First-principles data

With HSE06 at r2SCAN's lattice, we obtain for the Cl_O defect in m-ZrO2 (charge 0, at a 3-fold site of O, C1 symmetry, atom: the defect's Cl, with 3 Zr and 9 O as neighbours) a single-atom (Einstein) wavenumber (stiffest axis, with all other atoms held) of 435 cm-1.

With PBEsol at r2SCAN's lattice, we obtain for the P_O defect in beta-Ga2O3 (charge +1, at a 3-fold site of O, Cs symmetry, atom: the defect's P, with 1 O and 3 Ga as neighbours) a single-atom (Einstein) wavenumber (stiffest axis, with all other atoms held) of 470 cm-1.

Calculations on the S_C–As_Si center in 4H-SiC (4H polytype, charge +1, C3v symmetry, atom: the defect's S, with 3 Si and 1 As as neighbours) with DFT (r2SCAN) yield a single-atom (Einstein) wavenumber (stiffest axis, with all other atoms held) of 424 cm-1, a single-atom (Einstein) wavenumber (middle axis, with all other atoms held) of 422 cm-1 and a single-atom (Einstein) wavenumber (softest axis, with all other atoms held) of 348 cm-1.

With DFT (r2SCAN), we obtain for Na on Ca's site next to interstitial F in CaF2 in Fm-3m (charge 0, Cs symmetry, atom: the defect's Na, with 7 F as neighbours) (remark: the structure may be metastable in r2SCAN; the structure changed as it relaxed) a single-atom (Einstein) wavenumber (stiffest axis, with all other atoms held) of 291 cm-1, a single-atom (Einstein) wavenumber (middle axis, with all other atoms held) of 201 cm-1 and a single-atom (Einstein) wavenumber (softest axis, with all other atoms held) of 144 cm-1.

With DFT (r2SCAN), we obtain for the B_Mg defect in MgO (charge -1, C4v symmetry, atom: the defect's B, with 1 O as neighbours) a single-atom (Einstein) wavenumber (stiffest axis, with all other atoms held) of 800 cm-1, a single-atom (Einstein) wavenumber (middle axis, with all other atoms held) of 455 cm-1 and a single-atom (Einstein) wavenumber (softest axis, with all other atoms held) of 449 cm-1.

Calculations on Al on C's site next to interstitial C in C in Fd-3m (charge -2, Cs symmetry, atom: the defect's C, with 3 C as neighbours) with DFT (r2SCAN) (remark: the defect has a further local mode, which wasn't calculated) yield a single-atom (Einstein) wavenumber (stiffest axis, with all other atoms held) of 1461 cm-1, a single-atom (Einstein) wavenumber (middle axis, with all other atoms held) of 1286 cm-1 and a single-atom (Einstein) wavenumber (softest axis, with all other atoms held) of 579 cm-1.

With DFT (r2SCAN), we obtain for N on B's site next to O on N's site in h-BN in P63/mmc (at the measured lattice, charge +1, Cs symmetry, atom: the defect's N, with 2 N as neighbours) a single-atom (Einstein) wavenumber (stiffest axis, with all other atoms held) of 977 cm-1, a single-atom (Einstein) wavenumber (middle axis, with all other atoms held) of 899 cm-1 and a single-atom (Einstein) wavenumber (softest axis, with all other atoms held) of 528 cm-1.